Computed values

At the PBEsol level, a neutral missing Ta atom (site 1 of 3) in HfTa₃N₆ [#11] (40 atoms per supercell, pure elements as reference) shows a formation energy of 6.57 eV.

According to LDA, a neutral Sb-on-As antisite defect in Ga₂Al₂AsSb₃ [#25] (32 atoms per supercell, pure elements as reference) (remark: doubtful: it includes the strain energy of another functional's geometry) has a formation energy of 0.25 eV.

At the PBEsol level, a neutral Mg self-interstitial in MgNi₂O₅ [#20] (32 atoms per supercell, pure elements as reference) shows a formation energy of -4.05 eV.

At the r2SCAN level, a neutral missing Co atom in MgCoCuO₄ [#74] (28 atoms per supercell, pure elements as reference) shows a formation energy of 6.32 eV.

According to HSE06, a neutral missing Y atom (3-fold site) in Y₅Ga₂Sn [#69] (32 atoms per supercell, pure elements as reference) (remark: doubtful: it includes the strain energy of another functional's geometry) has a formation energy of 2.25 eV.

At the PBEsol level, a neutral Nb-on-In antisite defect in HfNbIn [#107] (27 atoms per supercell, pure elements as reference) shows a formation energy of 0.15 eV.

According to HSE06, a neutral missing Se atom (site 5 of 8) in Nb₂WMoSe₈ [#1] (24 atoms per supercell, pure elements as reference) (remark: doubtful: it includes the strain energy of another functional's geometry) has a formation energy of 2.51 eV.

At the BEEF-vdW level, neutral O at an interstitial site in CaAg₂Cu₉ [#12] (36 atoms per supercell, pure elements as reference) (remark: doubtful: it includes the strain energy of another functional's geometry) shows a formation energy of -0.70 eV.

According to r2SCAN+SOC, a neutral missing Pt atom (site 2 of 3) in Mg₂Pt₅Sb [#55] (32 atoms per supercell, pure elements as reference) (remark: doubtful: it includes the strain energy of another functional's geometry) has a formation energy of 0.93 eV.

At the PBEsol level, a neutral missing Zn atom in MgCdZnO₃ [#115] (48 atoms per supercell, pure elements as reference) shows a formation energy of 5.86 eV.

According to PBEsol, a neutral missing Na atom (site 1 of 2) in NaPd₃Si₂ [#44] (36 atoms per supercell, pure elements as reference) has a formation energy of 1.73 eV.

At the vdW-DF2 level, a neutral Te-on-Se antisite defect (site 1 of 3) in W₂Se₃Te [#187] (36 atoms per supercell, pure elements as reference) (remark: doubtful: it includes the strain energy of another functional's geometry) shows a formation energy of 1.24 eV.

According to rSCAN, a neutral missing S atom (site 1 of 4) in WSSe [#6] (24 atoms per supercell, pure elements as reference) (remark: doubtful: it includes the strain energy of another functional's geometry) has a formation energy of 3.59 eV.

At the PBEsol level, a neutral missing Au atom in Mg₄Au₂Ag₃ [#164] (36 atoms per supercell, pure elements as reference) shows a formation energy of 1.56 eV.

According to PBEsol, a neutral missing Ta atom in a sheet of NaTaOCl₄ (28 atoms per supercell, pure elements as reference) has a formation energy of 12.24 eV.

According to vdW-DF2, a neutral Hf self-interstitial in Hf₅S₆Se₂Te₂ [#8] (30 atoms per supercell, pure elements as reference) (remark: doubtful: it includes the strain energy of another functional's geometry) has a formation energy of 0.13 eV.